Calculations on Au3 Sc1 (Pmmn, No. 59) with r2SCAN yield a one-dimensional r.m.s. amplitude of vibration of scandium atoms at 298 K of 0.085 Å and a one-dimensional r.m.s. amplitude of vibration of gold atoms at 298 K of 0.089 Å.
With r2SCAN, we obtain for huntite-type GdAl$_3$(BO$_3$)$_4$ a one-dimensional r.m.s. amplitude of vibration of gadolinium atoms at 298 K of 0.072 Å, a one-dimensional r.m.s. amplitude of vibration of aluminum atoms at 298 K of 0.059 Å, a one-dimensional r.m.s. amplitude of vibration of boron atoms at 298 K of 0.063 Å and a one-dimensional r.m.s. amplitude of vibration of oxygen atoms at 298 K of 0.072 Å.
Calculations on F6 O4 Sr1 Zr3 (Fm$\bar{3}$m, No. 225) with r2SCAN yield a one-dimensional r.m.s. amplitude of vibration of strontium atoms at 298 K of 0.099 Å, a one-dimensional r.m.s. amplitude of vibration of zirconium atoms at 298 K of 0.055 Å, a one-dimensional r.m.s. amplitude of vibration of oxygen atoms at 298 K of 0.069 Å and a one-dimensional r.m.s. amplitude of vibration of fluorine atoms at 298 K of 0.093 Å.
With r2SCAN, we obtain for P1 Pr1 S4 (I4$_1$/acd, No. 142) a one-dimensional r.m.s. amplitude of vibration of praseodymium atoms at 298 K of 0.101 Å, a one-dimensional r.m.s. amplitude of vibration of phosphorus atoms at 298 K of 0.098 Å and a one-dimensional r.m.s. amplitude of vibration of sulfur atoms at 298 K of 0.115 Å.
With r2SCAN, we obtain for Al4 Mn1 Se8 Zn1 (C2, No. 5) a one-dimensional r.m.s. amplitude of vibration of zinc atoms at 298 K of 0.116 Å, a one-dimensional r.m.s. amplitude of vibration of manganese atoms at 298 K of 0.118 Å, a one-dimensional r.m.s. amplitude of vibration of aluminum atoms at 298 K of 0.103 Å and a one-dimensional r.m.s. amplitude of vibration of selenium atoms at 298 K of 0.105 Å.
Calculations on Cu2 Mg1 S1 Si1 Te3 (Cm, No. 8) with r²SCAN+rVV10 yield a one-dimensional r.m.s. amplitude of vibration of copper atoms at 298 K of 0.133 Å, a one-dimensional r.m.s. amplitude of vibration of magnesium atoms at 298 K of 0.130 Å, a one-dimensional r.m.s. amplitude of vibration of silicon atoms at 298 K of 0.098 Å, a one-dimensional r.m.s. amplitude of vibration of tellurium atoms at 298 K of 0.106 Å and a one-dimensional r.m.s. amplitude of vibration of sulfur atoms at 298 K of 0.104 Å.
With r²SCAN+rVV10, we obtain for Br4 Ce1 Cl2 Cs2 (C2/m, No. 12) a one-dimensional r.m.s. amplitude of vibration of cesium atoms at 298 K of 0.180 Å, a one-dimensional r.m.s. amplitude of vibration of cerium atoms at 298 K of 0.134 Å, a one-dimensional r.m.s. amplitude of vibration of bromine atoms at 298 K of 0.178 Å and a one-dimensional r.m.s. amplitude of vibration of chlorine atoms at 298 K of 0.195 Å.
Calculations on F6 Rh1 Sc1 (R$\bar{3}$, No. 148) with r2SCAN yield a one-dimensional r.m.s. amplitude of vibration of scandium atoms at 298 K of 0.078 Å, a one-dimensional r.m.s. amplitude of vibration of rhodium atoms at 298 K of 0.070 Å and a one-dimensional r.m.s. amplitude of vibration of fluorine atoms at 298 K of 0.110 Å.